hydroxyl-terminated monoclinic HfO2 (-111) (terminal OH: 2.3 nm⁻², bridging OH: 2.3 nm⁻², H2O: 2.3 nm⁻²), C atom (in C4F5; bonded to 2 F and C) of reacted hexafluorobutadiene (split into F (on Hf) and C4F5 (on O)), at a coverage of 0.76/nm² | PBEsol ΔSCF on r2SCAN+rVV10 geometries (remark: not checked against measurements; other products may be lower; less sure, as electrons probably drifted into a level that the hole pulls down) | C 1s core-electron binding energy shift (ΔCEBE) relative to C bound to 2 F and C in an isolated C4F6 molecule: -2.06 eV